First-principles data

Q: What does r²SCAN give for a neutral Hg interstitial in Cd2HgZn3S6 (Pm) (24-atom cell, from the pure elements)?
A: The defect formation energy is 2.87 eV.

Task: estimate the r²SCAN result for a neutral Ti vacancy defect (Vac$_{Ti}$) in tetragonal CoWTi$_2$ (P4/mmm) (32-atom host supercell, chemical potentials taken from the elemental phases).
Answer: defect formation energy 3.57 eV

Q: What does GGA-PBEsol give for the neutral Se self-interstitial (Se$_{i}$) in triclinic Y$_5$SiSe$_5$ (P$\bar{1}$) (33-atom host supercell, chemical potentials taken from the elemental phases) (remark: doubtful: it relaxed to a cell whose proportions differ from the given one's by over 8%)?
A: The defect formation energy is 0.48 eV.

Q: What does r²SCAN+SOC give for a neutral Ga vacancy defect (Vac$_{Ga}$) (5-fold site) in tetragonal Ga$_2$Cu$_2$Y (P4/nmm) (30-atom host supercell, chemical potentials taken from the elemental phases) (remark: doubtful: it includes the strain energy of another functional's geometry)?
A: The defect formation energy is 2.15 eV.

Q: What does SevenNet-l3i5 (machine-learned potential) give for a neutral Cl vacancy defect (Vac$_{Cl}$) (site 2 of 8) in orthorhombic W$_6$PCl$_{17}$ (Imm2) (24-atom host supercell, chemical potentials taken from the elemental phases) (remark: doubtful: it includes the strain energy of another functional's geometry)?
A: The defect formation energy is 1.94 eV.

Task: estimate the r²SCAN result for the neutral Se self-interstitial (Se$_{i}$) in triclinic Sn$_2$Hf$_3$Se$_5$Te$_5$ (P1) (30-atom host supercell, chemical potentials taken from the elemental phases) (remark: doubtful: it includes the strain energy of another functional's geometry).
Answer: defect formation energy 0.78 eV

Q: What does r²SCAN+SOC give for a neutral Pd antisite on the Sb site (Pd$_{Sb}$) in cubic Pd$_3$Sb$_2$S$_2$ (I2$_1$3) (28-atom host supercell, chemical potentials taken from the elemental phases) (remark: doubtful: it includes the strain energy of another functional's geometry)?
A: The defect formation energy is 0.60 eV.

Task: estimate the PET-OMat-S (machine-learned potential) result for a neutral Sc antisite on the Ru site (Sc$_{Ru}$) in cubic RhRuNbSc (F$\bar{4}$3m) (32-atom host supercell, chemical potentials taken from the elemental phases).
Answer: defect formation energy 1.66 eV

Task: estimate the r²SCAN result for a neutral Cu vacancy defect (Vac$_{Cu}$) (6-fold site) in cubic Cu$_7$CaO$_{12}$ (Im$\bar{3}$) (40-atom host supercell, chemical potentials taken from the elemental phases).
Answer: defect formation energy 4.62 eV

Task: estimate the SevenNet-l3i5 (machine-learned potential) result for a neutral H vacancy defect (Vac$_{H}$) in trigonal Cs$_3$H$_2$F (P$\bar{3}$m1) (24-atom host supercell, chemical potentials taken from the elemental phases).
Answer: defect formation energy -0.04 eV

Task: estimate the rVV10 result for a neutral Se antisite on the Te site (Se$_{Te}$) (site 7 of 7) in trigonal TiZr$_3$SeTe$_7$ (P3m1) (36-atom host supercell, chemical potentials taken from the elemental phases).
Answer: defect formation energy -0.43 eV

Q: What does LDA give for a neutral Kr interstitial in CaTlSbCl6 (P312) (27-atom cell, from the pure elements) (remark: doubtful: it includes the strain energy of another functional's geometry)?
A: The defect formation energy is 0.46 eV.

Task: estimate the r²SCAN+rVV10 result for a neutral Sb vacancy defect (Vac$_{Sb}$) in cubic Ni$_3$Sb (Pm$\bar{3}$n) (Sb-rich case, periodic cell with 32 atoms).
Answer: defect formation energy 4.01 eV

Task: estimate the GGA-PBEsol result for a neutral Cu vacancy defect (Vac$_{Cu}$) (next to 12 Cu, 1 La and 1 Ni) in triclinic Cu$_{11}$NiLa (P$\bar{1}$) (26-atom host supercell, chemical potentials taken from the elemental phases).
Answer: defect formation energy 1.04 eV

Q: What does HSE give for the neutral La self-interstitial (La$_{i}$) in tetragonal Bi$_9$La$_2$Sr (P4/mmm) (24-atom host supercell, chemical potentials taken from the elemental phases) (remark: doubtful: it includes the strain energy of another functional's geometry)?
A: The defect formation energy is 0.08 eV.

Task: estimate the HSE result for a neutral Al vacancy in Mg3ZnAl3Ge2 (P31m) (27-atom cell, from the pure elements) (remark: doubtful: it includes the strain energy of another functional's geometry).
Answer: defect formation energy 0.38 eV